Crystal	System	Functional	Shortest chlorine-iridium distance [Å]	Bader charge on the chlorine solute [e]	Δδn (normal expansion, relative to clean GB) [Å]
Cl at the Σ5 (001) twist grain boundary in fcc Ir	substituting for Ir, 2.71 solute atoms per nm²	r²SCAN	2.24	-0.36	0.06